Simulation summary

r2SCAN gives Sr2Zn2In3Ga3 in C2 a bulk modulus of 50 GPa.
PBEsol predicts that carbon-site germanium in ZnCN2 in C2, No. 5 (1 of 8 replaced) has a substitution energy of 3.1 eV.